DFT results

We ran r2SCAN+rVV10 on an antiparallel bilayer of H-MoTe2 with its upper layer shifted 1/6 of the cell's long diagonal from AbA AcA stacking (sites lettered from the bottom, anions in capitals, AbA BaB is at 1/3) (remark: not checked against measurements) and found that its energy relative to AbA BaB stacking is 60.81 meV per unit cell and its interlayer spacing between the facing atomic planes is 3.948 Å.